First-principles data

crystal & symmetry & case & functional & remark & result \\
\hline
gaseous SiCpH2 & - & name: (cyclopentadienyl)dihydridosilicon & binary-encounter-Bethe (BEB) theory on Hartree-Fock orbitals with an ωB97M-V threshold & this method missed its lab check & peak total electron-impact ionization cross section 15.0 Å² \\
clean Cu(110) & - & O atom (in ClMoO2; bonded to Mo, and to 2 Cu of the surface) of the adsorbed product of the step MoO2Cl2 → MoO2Cl* + Cl*, surface concentration Γ = 0.93 nm⁻² & PBEsol ΔSCF on r2SCAN+rVV10 geometries & its lab check passed, but had no case like this; not fully relaxed in its magnetic state; the product may have lower forms & core-level O 1s binding energy (from the Fermi level, calibrated to one measured line) 530.52 eV \\
InGaZnO$_4$ (amorphous, quench rate = 3 K/ps) & - & O atom (bonded to 1 In, 1 Ga and 2 Zn at 1.85 to 2.23 Å), sample 6, generated by quenching, no defect introduced & HSE06 on r2SCAN geometries & such values missed their lab check; a learned potential made the glass & quadrupole coupling C_Q of ¹⁷O -2.40 MHz \\
α-cristobalite SiO$_2$(101) surface with 4.9 single silanol groups per nm² & - & band of the C-N stretch of N bonded to C and Mo (mixed with the rock of CH3 bonded to C; skeletal bend at C bonded to three C and N; the lower in wavenumber of 2 such; one mode per cell) at the reacting site after the step O-H* + Mo(NtBu)2(NMe2)2 → O-Mo(NtBu)2(NMe2)* + HNMe2, simulation cell of 1.6 nm² & DFT-PBEsol & not checked against measurements; the product may have lower forms; rough, from few k-points & infrared intensity (per cell, summed over both in-plane directions) 250 km/mol \\
Al(C$_2$H$_5$)F(ads) → AlF(ads) + C$_2$H$_5$(ads) on NiAl(100) with Al termination & - & - & rev-vdW-DF2 & this method missed its lab check & activation barrier from the adsorbed reactant 0.45 eV \\
AsGaIn≡As• centre near the interface of Al$_2$O$_3$ on As-terminated In$_{0.5}$Ga$_{0.5}$As(001) & - & 1.3 Å into the In0.5Ga0.5As from interface 1, the upper As-terminated (001) face of In0.5Ga0.5As against Al2O3, total charge 0, reaction: As-H → bare As + H on a nearby anion & DFT (r2SCAN) & one path at one site in one model; not checked against measurements & forward barrier 1.79 eV \\
ferroelectric LiNbO3 & R3c & Bi on Li's site, with the pure elements as reservoirs & rev-vdW-DF2 with HSE06 band edges & not checked against measurements & formation energy with Fermi level in mid gap 2.30 eV; most stable charge with Fermi level in mid gap 2 e \\
anatase TiO$_2$ & - & vanadium dopant on a titanium site, charge -1, spin 1, about C2v symmetry, nucleus: V with 6 O at 1.93 to 2.07 Å, part of the defect and with the most spin & hybrid DFT (HSE06) & transition-metal guests' couplings missed their lab check; the orbital term is left out, and may be large & principal ⁵¹V hyperfine value (smallest in size) -26.8 MHz; principal ⁵¹V hyperfine value (middle in size) -184 MHz; principal ⁵¹V hyperfine value (largest in size) -191 MHz; core-polarization part of the isotropic ⁵¹V hyperfine coupling -231 MHz \\
amorphous In-Ga-Zn-O (In:Ga:Zn = 3:1:2) & - & O atom (neighbours Zn at 1.98 Å (which has 4 O), Zn at 2.08 Å (4 O), In at 2.14 Å (3 O), In at 2.21 Å (6 O); 3.0 Å from the defect) at an O vacancy holding one H (charge 0; as H on metal; the missing O was bonded to 2 In and 1 Ga; nearest metals Ga at 1.8 Å, In at 2.4 Å, In at 2.5 Å, Ga at 3.1 Å and Zn at 3.2 Å) & LAK on r2SCAN geometries & a learned potential made the glass; it may ionize in a larger cell; this form is never the stable one in HSE06 & net s spin on the atom (in its PAW sphere) 0.004 electrons; net p spin on the atom (in its PAW sphere) 0.046 electrons \\
Os & P6$_3$/mmc & free-standing (0001) nanofilm (thickness 1.08 nm), 5 atomic layers thick, top surface covered by an ordered oxygen overlayer at 7.7 atoms nm⁻² & PBEsol + non-self-consistent spin-orbit coupling on rescaled r2SCAN geometries & - & density of states at the Fermi level (per atom of the conductor) 0.806 states/(eV atom) \\
a-In-Ga-Zn-O (In:Ga:Zn = 2:2:1) containing an Cl_i defect & - & site-averaged value & DFT (r2SCAN) & a learned potential made the glass; not checked against measurements; a lower hop is often missed; one hop doesn't show how mobile it is & lowest single-hop barrier (charge -1, Cl moves to another place) 1.39 eV \\
SiC & P6$_3$mc & Si interstitial at the C-core 90° basal Shockley partial dislocation, 4H polytype, Burgers vector 1/3⟨1-100⟩, line along ⟨11-20⟩, glide plane (0001), core structure: glide set, with the single-period reconstruction, one defect per 12.3 Å of line & DFT (r2SCAN) & not checked against measurements & transition level above the bulk valence band (+1/0, at the core) 1.08 eV; transition level above the bulk valence band (0/-1, at the core) 1.98 eV; transition level above the bulk valence band (+3/+2, in the bulk) 0.53 eV; transition level above the bulk valence band (+2/0, in the bulk) 1.80 eV \\
hydroxylated rutile SnO2(110), with 4.7 terminal OH and 4.7 bridging OH per nm² & - & Ga atom (in CH3Ga; bonded to C, and to 4 O of the surface) of the adsorbed product of the step O-H* + O-GaMe2* → (O)2GaMe* + CH4 (earlier: GaMe3 binds at O-H and loses Me as CH4), coverage 0.78 per nm² & PBEsol ΔSCF on r2SCAN+rVV10 geometries & not checked against measurements; the product may have lower forms & core-level Ga 2p3/2 binding-energy shift (relative to Ga bonded to 3 C in gaseous GaMe3) -0.23 eV \\
product complex of the gas-phase ligand exchange Ti(N(CH3)2)2Cl2 + Al(CH3)3 → Ti(N(CH3)2)(CH3)Cl2 + Al(N(CH3)2)(CH3)2 & - & singlet state & PW6B95-D3(BJ)//ωB97X-D3(BJ) & not checked against measurements & enthalpy at 298 K relative to the separated reactants -103.6 kJ/mol \\
H diffusion into the Ru(10-10) surface & - & 10 H per cell (14.4 nm⁻²), the most weakly adsorbed one diffusing from its most stable surface site to the most stable site within 2.15 Å depth while the others stay on the surface, no tunneling & BEEF-vdW + harmonic transition-state theory on rescaled rev-vdW-DF2 geometries and vibrations & not checked against measurements; the saddle leads to a state with another adatom moved & log10 of the rate constant in s⁻¹ (200 °C) 0.6; log10 of the rate constant in s⁻¹ (300 °C) 2.7; log10 of the rate constant in s⁻¹ (400 °C) 4.3 \\
the gas-phase dissociation Pt(CO)2(NMe3) → Pt(CO)(NMe3) + CO & - & - & PBE0-D3(BJ)//ωB97X-D3(BJ) & not checked against measurements & bond dissociation energy at 0 K 0.83 eV \\
TiZrPb$_2$O$_6$ & R3m & selenium dopant on an oxygen site, at the 9b lattice site, whose 1 titanium and 1 zirconium neighbours lie at a mean distance of 2.05 Å & DD-RSH-CAM & a lower state may be missing; a further charge may be stable & highest stable charge 6 e; lowest stable charge 0.00 e \\
O vacancy near the interface of amorphous SiO$_2$ on single-layer MoS$_2$ & - & 2.5 Å into the amorphous SiO2 from interface 1, total charge 0, reaction: Si-Si + NH3 → Si-NH2 + H-Si & r2SCAN+rVV10 & one path at one site in one model; only H's modes are counted, with one too many at the saddle; not checked against measurements & zero-point correction to the forward barrier (with hydrogen) -0.002 eV; zero-point correction to the forward barrier (with deuterium) -0.001 eV; zero-point correction to the reverse barrier (with hydrogen) 0.099 eV; zero-point correction to the reverse barrier (with deuterium) 0.070 eV; zero-point correction to the reaction energy (with hydrogen) -0.101 eV; zero-point correction to the reaction energy (with deuterium) -0.072 eV \\
AbC/AbC-stacked HfSSe over HfSe$_2$ (S, Hf and Se planes from the bottom up) & - & stacking sequence read from the bottom up, capital letters denote anions, lattice-matched by strain & HSE06 on r2SCAN+rVV10 geometries & not checked against measurements & theoretical band gap 1.1 eV \\
aqueous cleavage of the Si-O bond of Si(OH)3-OC2H5 (a cluster model of deposited SiO2) by water & - & +3 explicit H2O, pure H2O, associative & ωB97M-V/C-PCM//B3LYP-D4 & this method missed its lab check & Gibbs energy barrier at 25 °C (largest rise from the reactants or any minimum reached first) 102.5 kJ/mol; log10 of the Eyring rate per bond in s⁻¹ (25 °C, in pure water) -5.2 \\
H$_3$PO$_4$-assisted hydrolysis of the Si–O bond in the SiO$_2$ cluster model SiF$_3$-OSi(OSiH$_3$)$_3$ in aqueous solution & - & 1 M etchant, 3 more waters treated explicitly, associative channel & r2SCAN-D4/SMD//B3LYP-D4 & this method missed its lab check & Gibbs energy barrier at 25 °C (largest rise from the reactants or any minimum reached first) 33.6 kJ/mol; log10 of the Eyring rate per bond in s⁻¹ (25 °C, 1 mol/L of etchant) 6.9 \\
tungsten vacancy near the interface of h-BN on monolayer WSe$_2$ & - & 3.2 Å into monolayer WSe$_2$ from interface 2, site bonded to 6 Se & HSE06+D3(BJ) & one site in one model; this method missed its lab check & isotropic Se-77 hyperfine coupling of the atom with the most spin (charge state +1) 26.0 MHz \\
reaction Rh(C2H4)2(acac)* → Rh(C2H4)(acac)* + C2H4* on Rh(111) precovered with 6.4 CH3 per nm² & - & 1.57 nm² cell, acac: acetylacetonate & RPBE//rev-vdW-DF2 & a lower path may have been missed; DFT didn't follow the whole path; the reactant is unbound in this method, so this means little & activation barrier from the adsorbed reactant 3.26 eV \\
a-GaZnO (Ga:Zn = 2:1) & - & O atom (bonded to 3 Ga at 1.84 to 1.95 Å) (the higher in coupling of 2 such), sample 4, generated by quenching, no defect introduced & DFT (r2SCAN) & such values missed their lab check; a learned potential made the glass & quadrupole coupling C_Q of ¹⁷O 6.18 MHz; field-gradient asymmetry η 0.28 \\
Mo$_3$Si & Pm-3n & niobium diffusing by the vacancy mechanism, substitutional on the Mo site, paired with V_Mo & PBEsol on r2SCAN geometries & the same calculation in r2SCAN missed its lab check & activation energy of diffusion at a fixed vacancy concentration 3.23 eV \\
amorphous In-Zn oxide (In:Zn = 1:1) & - & In atom (bonded to 6 O; to 5 O without the defect; 2.49 Å from the defect) at interstitial H (charge -1; as a hydroxyl; nearest metals Zn at 2.3 Å, In at 2.5 Å, Zn at 2.5 Å, Zn at 2.7 Å and In at 3.0 Å) & DFT (r2SCAN) & such values missed their lab check, which had only other elements; a learned potential made the glass; it may ionize in a larger cell; metals trap two of the electrons, and in HSE06 such forms are almost never as stable as charge +1; includes a lasting rearrangement of the glass & quadrupole coupling C_Q of ¹¹⁵In 82 MHz; field-gradient asymmetry η 0.85 \\
H interstitial near the Si(001) interface with Si$_2$N$_2$O & - & bonded to 1 N (charge +1) or 1 Si (charge -1), 2.7 Å into Si from interface 1 & DFT (r2SCAN) & one site in one model; one charge is only metastable; its depth differs with its charge; the same calculation in HSE06 missed its lab check & transition level above valence band of Si (+1/0) 0.89 eV \\
amorphous In-Ga-Zn-O (In:Ga:Zn = 1:4:1) & - & O atom (bonded to 2 In and 2 Ga; 3.54 Å from the defect) at an O vacancy (charge +2; the missing O was bonded to 3 Ga; nearest metals Ga at 2.4 Å, Ga at 2.8 Å, Ga at 2.9 Å, Ga at 3.2 Å and Ga at 3.3 Å) & DFT (r2SCAN) & not checked against measurements; a learned potential made the glass; includes a lasting rearrangement of the glass; without the cell's charged background, about 0.2 eV higher per unit of positive charge; with the core hole its sign may differ & initial-state O 1s binding-energy shift (relative to its element's mean in the defect-free film) -0.03 eV; initial-state O 1s binding-energy shift (relative to the same atom without the defect) -0.41 eV \\
zincblende GaP & F-43m & niobium dopant on a gallium site, M$_{tot}$ = 2 μ_B at q = 0, M$_{tot}$ = 1 μ_B at q = -1 & HISS & the spin is unsure; this method missed its lab check & transition level above valence band (0/-1) 2.49 eV; transition level below conduction band (0/-1) 0.05 eV \\
amorphous In-Ga oxide (In:Ga = 1:2) & - & O atom (bonded to 2 In and 2 Ga at 1.85 to 2.46 Å), defect-free, quenched sample 7 & DFT (r2SCAN) & such values missed their lab check; a learned potential made the glass & quadrupole coupling C_Q of ¹⁷O -3.33 MHz; field-gradient asymmetry η 0.70 \\
B1 MgO & - & aluminum-nitrogen pair (Al$_\text{Mg}$–N$_\text{O}$), charge +1, spin 1/2, about C2v symmetry, nucleus: Mg with 5 O at 2.05 to 2.13 Å and 1 N at 2.16 Å, 2.16 Å from the atom with the most spin, mean of 4 alike & hybrid DFT (HSE06) & the isotropic part lacks core polarization & principal ²⁵Mg hyperfine value (smallest in size) 0.28 MHz; principal ²⁵Mg hyperfine value (middle in size) 0.30 MHz; principal ²⁵Mg hyperfine value (largest in size) -2.91 MHz \\
alpha-Al2O3 & R-3c & N on O's site next to Zn on Al's site, charge +1, spin 1/2, about C1 symmetry, nucleus: Zn with 4 O at 1.84 to 2.01 Å and 1 N at 2.22 Å, part of the defect, 2.22 Å from the atom with the most spin & hybrid DFT (HSE06) & this charge is never the stable one; the isotropic part lacks core polarization & isotropic ⁶⁷Zn hyperfine coupling a -16.4 MHz; axial ⁶⁷Zn hyperfine coupling b (A∥ = a + 2b) -2.99 MHz \\